With MACE-MPA-0 (machine-learned potential), we obtain for W$_{2}$RhCuAl$_{8}$ (space group P312, no. 149) an elastic stiffness constant C$_{44}$ of 71.40 GPa, a Poisson's ratio (Hill) of 0.345, a longitudinal sound velocity v$_{l}$ (polycrystalline) of 5.448 km s⁻¹, an aggregate shear-wave velocity V$_{S}$ of 2.653 km s⁻¹ and a Debye temperature from elastic constants of 361.0 K.
With r²SCAN, we obtain for Ti$_{2}$N$_{2}$Se (space group P$\bar{3}$m1, no. 164) a formation energy per atom of -1.5 eV per atom.
Calculations on Fe$_{3}$Al$_{2}$Pb (space group P$\bar{6}$m2, no. 187) with LDA yield an electronic density of states near the Fermi level (within about 0.2 eV) of 0.460 states/eV per atom, a spin polarization near the Fermi level of -32.43 % and a maximum site-projected spin moment of 1.868 μB.
With HSE06, we obtain for Rh$_{5}$Sn$_{3}$ (space group Cmmm, no. 65) a mean atomic volume of 16 Å3/atom.